compound; space group; functional; mean interatomic distance between titanium and its 7 nearest neighbouring atoms [Å]
triclinic ordered Zr₀.₅Ti₀.₅Se₂; P-1, triclinic; DFT-PBEsol; 2.641